DFT results

* a free-standing (001) film of 6 cation layers cut from polar orthorhombic (Pca21) HfO2, polar axis c, 1×2 cell, with 2 × (OH⁻ added on the positive face and H⁺ added on the negative face), doped with 2 Nd for Hf and 1 O vacancy per 52 Å² cell, dopants in the middle layers: r²SCAN+rVV10 (remark: not checked against measurements; the doped film is only metastable) solution energy (taking up hexagonal Nd2O3 and giving off monoclinic HfO2) 0.033 eV per Nd